Simulation summary

When ordered Cs1.5Rb0.5AuP (space group Pm) is calculated with PBEsol (remark: doubtful), the average ε∞ is 7.375 and the long-wavelength index of refraction (isotropic average) is 2.716.

We ran PBEsol on LiNbO3-type SnZnO3 (space group R3c) (+2.25% uniaxial strain along [0001]) (remark: doubtful) and found that its average ε∞ is 4.997 and its long-wavelength index of refraction (isotropic average) is 2.235.